At the DFT (r2SCAN) level, an O vacancy with added H near the interface of amorphous Al2O3 on amorphous SiO2 (0.5 Å into the amorphous SiO2 from interface 1) (remark: one site in one model; the passivant doesn't stay bonded at the defect; includes a wider rearrangement of the stack; an unsure charge correction; its depth differs with its charge; the same calculation in HSE06 missed its lab check) shows a (+3/+1) charge transition level above the VBM of amorphous Al2O3 of 1.04 eV.